{"formula": "gaseous Co(EtCp)2", "xc": "PBE0-D3(BJ)//ωB97X-D3(BJ)", "energy of the quartet relative to the doublet [kJ/mol]": 17.1}